Simulation summary

| Crystal | Symmetry | Case | Method | Remark | Result |
|---|---|---|---|---|---|
| LiZnGe | P-6m2 | r2SCAN structure | HSE06 + Boltzmann transport with a constant relaxation time | the same calculation in r2SCAN missed its lab check on Hall coefficients for a constant mean free path; so anisotropic that a polycrystal's value can lie far from the mean | ordinary low-field Hall coefficient R_H for B ∥ a at 295 K (negative for electrons) 7.27 ×10⁻¹⁰ m³/C; normal Hall coefficient at 295 K in a weak magnetic field parallel to c (negative for n-type conduction) 4.09 ×10⁻¹⁰ m³/C; directional mean of the ordinary Hall coefficient for ω_cτ ≪ 1 at 295 K (R_H < 0 for electrons) 6.21 ×10⁻¹⁰ m³/C |
| Al₁₂Mo | No. 204 | r²SCAN geometry | r2SCAN + Boltzmann transport with a constant relaxation time | this method missed its lab check on Hall coefficients for a constant mean free path | weak-field ordinary Hall coefficient at 295 K -5.24 ×10⁻¹⁰ m³/C |
| Cu₄Y₃Ge₄ | No. 71 | structure optimized with r2SCAN, axes chosen so that c > b > a | r2SCAN + SOC + Boltzmann transport with a constant relaxation time | the same calculation in r2SCAN missed its lab check on Hall coefficients for a constant mean free path; so anisotropic that a polycrystal's value can lie far from the mean | ordinary low-field Hall coefficient R_H for B ∥ a at 295 K (negative for electrons) 4.96 ×10⁻¹⁰ m³/C; ordinary low-field Hall coefficient R_H for B ∥ b at 295 K (negative for electrons) 1.11 ×10⁻¹⁰ m³/C; normal Hall coefficient at 295 K in a weak magnetic field parallel to c (negative for n-type conduction) 9.14 ×10⁻¹⁰ m³/C; directional mean of the ordinary Hall coefficient for ω_cτ ≪ 1 at 295 K (R_H < 0 for electrons) 5.07 ×10⁻¹⁰ m³/C |
| LuRu | Pm-3m | r2SCAN structure | r2SCAN + Boltzmann transport with a constant relaxation time | this method missed its lab check on Hall coefficients for a constant mean free path | weak-field ordinary Hall coefficient at 295 K 0.462 ×10⁻¹⁰ m³/C |
| Ag₃Ca₅ | No. 140 | r²SCAN geometry | LAK + Boltzmann transport with a constant mean free path | the same calculation in r2SCAN missed its lab check | ordinary low-field Hall coefficient R_H for B ∥ a at 295 K (negative for electrons) -7.20 ×10⁻¹⁰ m³/C; normal Hall coefficient at 295 K in a weak magnetic field parallel to c (negative for n-type conduction) 0.911 ×10⁻¹⁰ m³/C; directional mean of the ordinary Hall coefficient for ω_cτ ≪ 1 at 295 K (R_H < 0 for electrons) -4.50 ×10⁻¹⁰ m³/C |
| BaRu2P2 | I4/mmm | r2SCAN structure | r2SCAN + SOC + Boltzmann transport with a constant relaxation time | the same calculation in r2SCAN missed its lab check on Hall coefficients for a constant mean free path | ordinary low-field Hall coefficient R_H for B ∥ a at 295 K (negative for electrons) 4.47 ×10⁻¹⁰ m³/C; normal Hall coefficient at 295 K in a weak magnetic field parallel to c (negative for n-type conduction) -6.15 ×10⁻¹⁰ m³/C; directional mean of the ordinary Hall coefficient for ω_cτ ≪ 1 at 295 K (R_H < 0 for electrons) 0.928 ×10⁻¹⁰ m³/C |
| Zr5Ge3 | P63/mcm | r2SCAN structure | LAK + Boltzmann transport with a constant relaxation time | the same calculation in r2SCAN missed its lab check on Hall coefficients for a constant mean free path | ordinary low-field Hall coefficient R_H for B ∥ a at 295 K (negative for electrons) -0.028 ×10⁻¹⁰ m³/C; normal Hall coefficient at 295 K in a weak magnetic field parallel to c (negative for n-type conduction) 13.5 ×10⁻¹⁰ m³/C; directional mean of the ordinary Hall coefficient for ω_cτ ≪ 1 at 295 K (R_H < 0 for electrons) 4.47 ×10⁻¹⁰ m³/C |
| Pt₅MgAs | No. 123 | r²SCAN geometry | r2SCAN + Boltzmann transport with a constant mean free path | this method missed its lab check | ordinary low-field Hall coefficient R_H for B ∥ a at 295 K (negative for electrons) 5.21 ×10⁻¹⁰ m³/C; normal Hall coefficient at 295 K in a weak magnetic field parallel to c (negative for n-type conduction) 2.46 ×10⁻¹⁰ m³/C; directional mean of the ordinary Hall coefficient for ω_cτ ≪ 1 at 295 K (R_H < 0 for electrons) 4.29 ×10⁻¹⁰ m³/C |
| HgK | No. 2 | structure optimized with r2SCAN, axes chosen so that c > b > a | PBEsol + Boltzmann transport with a constant mean free path | the same calculation in r2SCAN missed its lab check; a component's sign depends on the scattering that is assumed; so anisotropic that a polycrystal's value can lie far from the mean | directional mean of the ordinary Hall coefficient for ω_cτ ≪ 1 at 295 K (R_H < 0 for electrons) -2.95 ×10⁻¹⁰ m³/C |
| W₂B | No. 140 | r²SCAN geometry | HSE06 + Boltzmann transport with a constant relaxation time | the same calculation in r2SCAN missed its lab check on Hall coefficients for a constant mean free path; the lattice has imaginary phonons at 295 K in one or more functionals | ordinary low-field Hall coefficient R_H for B ∥ a at 295 K (negative for electrons) -3.44 ×10⁻¹⁰ m³/C; normal Hall coefficient at 295 K in a weak magnetic field parallel to c (negative for n-type conduction) -2.61 ×10⁻¹⁰ m³/C; directional mean of the ordinary Hall coefficient for ω_cτ ≪ 1 at 295 K (R_H < 0 for electrons) -3.16 ×10⁻¹⁰ m³/C |
| Pt₂MoSi₃ | No. 26 | relaxed using the r2SCAN functional, a the shortest axis and b the longest | r2SCAN + SOC + Boltzmann transport with a constant mean free path | the same calculation in r2SCAN missed its lab check; so anisotropic that a polycrystal's value can lie far from the mean | ordinary low-field Hall coefficient R_H for B ∥ a at 295 K (negative for electrons) -4.18 ×10⁻¹⁰ m³/C; ordinary low-field Hall coefficient R_H for B ∥ b at 295 K (negative for electrons) 0.633 ×10⁻¹⁰ m³/C; normal Hall coefficient at 295 K in a weak magnetic field parallel to c (negative for n-type conduction) 1.15 ×10⁻¹⁰ m³/C; directional mean of the ordinary Hall coefficient for ω_cτ ≪ 1 at 295 K (R_H < 0 for electrons) -0.800 ×10⁻¹⁰ m³/C |
| Mg | No. 139 | r²SCAN geometry | LAK + Boltzmann transport with a constant mean free path | the same calculation in r2SCAN missed its lab check; in the main functional it relaxed into a higher symmetry; the lattice has imaginary phonons at 295 K in one or more functionals | ordinary low-field Hall coefficient R_H for B ∥ a at 295 K (negative for electrons) -0.268 ×10⁻¹⁰ m³/C; normal Hall coefficient at 295 K in a weak magnetic field parallel to c (negative for n-type conduction) -0.271 ×10⁻¹⁰ m³/C; directional mean of the ordinary Hall coefficient for ω_cτ ≪ 1 at 295 K (R_H < 0 for electrons) -0.269 ×10⁻¹⁰ m³/C |
| Mg₂BaSi₂ | No. 139 | r²SCAN geometry | LAK + Boltzmann transport with a constant relaxation time | the same calculation in r2SCAN missed its lab check on Hall coefficients for a constant mean free path | ordinary low-field Hall coefficient R_H for B ∥ a at 295 K (negative for electrons) 47.0 ×10⁻¹⁰ m³/C; normal Hall coefficient at 295 K in a weak magnetic field parallel to c (negative for n-type conduction) -18.7 ×10⁻¹⁰ m³/C; directional mean of the ordinary Hall coefficient for ω_cτ ≪ 1 at 295 K (R_H < 0 for electrons) 25.1 ×10⁻¹⁰ m³/C |
| La₂C₂Cl | No. 15 | r2SCAN-optimized geometry with lattice parameters b < c < a | PBEsol + Boltzmann transport with a constant relaxation time | the same calculation in r2SCAN missed its lab check on Hall coefficients for a constant mean free path; the mean Hall coefficient's sign depends on the scattering that is assumed; so anisotropic that a polycrystal's value can lie far from the mean; numerically unsure, as it hardly conducts in one direction | directional mean of the ordinary Hall coefficient for ω_cτ ≪ 1 at 295 K (R_H < 0 for electrons) -6.49 ×10⁻¹⁰ m³/C |
| GaMgLa | No. 189 | r²SCAN geometry | HSE06 + Boltzmann transport with a constant mean free path | the same calculation in r2SCAN missed its lab check; its Fermi surface is small, so slight doping could change this greatly; so anisotropic that a polycrystal's value can lie far from the mean | ordinary low-field Hall coefficient R_H for B ∥ a at 295 K (negative for electrons) -151 ×10⁻¹⁰ m³/C; normal Hall coefficient at 295 K in a weak magnetic field parallel to c (negative for n-type conduction) 205 ×10⁻¹⁰ m³/C; directional mean of the ordinary Hall coefficient for ω_cτ ≪ 1 at 295 K (R_H < 0 for electrons) -32.6 ×10⁻¹⁰ m³/C |
| Sn₃Lu₅ | No. 193 | r²SCAN geometry | PBEsol + Boltzmann transport with a constant mean free path | the same calculation in r2SCAN missed its lab check; may not be converged | ordinary low-field Hall coefficient R_H for B ∥ a at 295 K (negative for electrons) -9.03 ×10⁻¹⁰ m³/C; normal Hall coefficient at 295 K in a weak magnetic field parallel to c (negative for n-type conduction) -15.8 ×10⁻¹⁰ m³/C; directional mean of the ordinary Hall coefficient for ω_cτ ≪ 1 at 295 K (R_H < 0 for electrons) -11.3 ×10⁻¹⁰ m³/C |